Simulation summary

We ran r2SCAN on MoSi2C3 (space group Cmc21) and found that its V/N is 11.2 A^3/atom.
We ran HISS on NpB2Ge (space group R-3m) and found that its magnetization M is 0.93 μ_B/atom.
We ran r2SCAN+rVV10 on C10H10O4Te2 (space group P-1) and found that its mh* (harmonic average over directions) is 1.282 m₀.
We ran r2SCAN-L on SnGaFe2Mn4 (space group Pmmm) and found that its DOS within ~0.2 eV of EF is 0.804 states/eV per atom, its spin polarization P close to the Fermi level is 0.20 % and its highest spin moment of any atom is 2.518 μ_B.
We ran SCAN+rVV10 on C10H10Au2Cl2N2O2 (space group P-1) (remark: doubtful: it includes the strain energy of another functional's geometry) and found that its formation energy per atom is -0.20 eV atom⁻¹.
When Al2Ta2Ti (space group P4/mbm) is calculated with HSE12, the frequency of the lowest Γ-point optical mode (negative values denote imaginary frequencies) is 101.4 cm⁻¹.
When Zr4Ta4TeSe3 (space group I4mm) is calculated with r2SCAN+D3(BJ), the DOS within ~0.4 eV of EF is 0.568 states/eV per atom, the isotropic shear modulus μ (Hill approximation) is 51.40 GPa, the isotropic Young's modulus in the Voigt–Reuss–Hill (VRH) scheme is 125.7 GPa, the C11 is 270.6 GPa, the C13 is 36.80 GPa and the C33 is 67.53 GPa.
We ran SCAN on SrBi2PbO6 (space group R3) and found that its mh* (harmonic average over directions) is 5.493 m₀ and its median photon energy of the optical transitions is 5.535 eV.